According to r2SCAN+rVV10, Fd-3m YPt2(100) on Pnma Cs2S(100) has a minimum atom–atom distance between film and substrate of 2.71 Å and an interfacial dipole energy of 3.55 eV.
At the r2SCAN+rVV10 with HSE06 band edges level, F-43m GaAs(110)/Fddd InOF(100) shows a band offset VBM(film) − VBM(substrate) of 3.14 eV and a band offset CBM(film) − CBM(substrate) of 1.30 eV.